Calculated properties

Formula, Space group, experimental value, Functional, Result
SCl8, P1, -, HSE06+D3, calculated minimum direct energy gap 3.48 eV; density ρ 1.99 g/cm^3
Be2P2Sr, P-3m1, -, hybrid DFT (HSE06), calculated minimum direct energy gap 1.76 eV; density ρ 3.22 g/cm^3
BrIrS, Pmmn, -, hybrid DFT (HSE06), calculated minimum direct energy gap 1.12 eV
BrCl2O3Y3, Cmme, -, hybrid DFT (HSE06), calculated minimum direct energy gap 6.08 eV
CaHg(SeO3)2, P21/c, -, hybrid DFT (HSE06), calculated minimum direct energy gap 4.66 eV
NaLu2HF6, C2/m, -, hybrid DFT (HSE06), calculated minimum direct energy gap 6.96 eV; density ρ 6.37 g/cm^3; energy above the lowest-energy combination of other phases 29 meV per atom
LuCuSe2, P-421m, -, hybrid DFT (HSE06), calculated minimum direct energy gap 1.97 eV
Br3Cl3W2, P-62m, -, HSE06+D3, calculated minimum direct energy gap 2.47 eV; density ρ 5.78 g/cm^3
Ra2LuTaO6, Fm-3m, -, hybrid DFT (HSE06), calculated minimum direct energy gap 5.12 eV
NaLuSe2, R-3m, -, HSEsol, calculated minimum direct energy gap 3.85 eV; density ρ 6.13 g/cm^3; energy above the lowest-energy combination of other phases -147 meV per atom
F6PbTh, P-6, -, hybrid DFT (HSE06), calculated minimum direct energy gap 7.32 eV; density ρ 6.66 g/cm^3; energy above the lowest-energy combination of other phases 7 meV per atom
tetragonal BiIO, -, "smallest direct gap 1.94 eV (298 K, optical absorption)", hybrid DFT (HSE06), calculated minimum direct energy gap 2.63 eV
Pd2SSe3, P21, -, hybrid DFT (HSE06), calculated minimum direct energy gap 1.40 eV
LaBe2H7, P21/m, -, hybrid DFT (HSE06), calculated minimum direct energy gap 3.45 eV
InSe2Y, R-3m, -, hybrid DFT (HSE06), calculated minimum direct energy gap 2.13 eV; density ρ 5.24 g/cm^3; energy above the lowest-energy combination of other phases 36 meV per atom
F6MoNiRb, F-43m, -, r2SCANh, calculated minimum direct energy gap 4.10 eV; density ρ 4.37 g/cm^3
Ge2Na2O7Th, C2/c, -, DFT (r2SCAN), calculated minimum direct energy gap 4.12 eV
Ba2LuBeO3(BO3), R3m, -, hybrid DFT (HSE06), calculated minimum direct energy gap 5.76 eV
LaCrOSe2, Pnma, -, hybrid DFT (HSE06), calculated minimum direct energy gap 1.74 eV
LaO6TaTi, C2/c, -, DFT-PBE, calculated minimum direct energy gap 3.41 eV
α-B3BiO6, -, -, hybrid DFT (HSE06), calculated minimum direct energy gap 5.14 eV
CrO3Sc, C2, -, DFT (r2SCAN), calculated minimum direct energy gap 2.41 eV
AsCs3O4, I-43m, -, DFT (r2SCAN), calculated minimum direct energy gap 4.09 eV
NbO8Zr3, I-42m, -, hybrid DFT (HSE06), calculated minimum direct energy gap 1.89 eV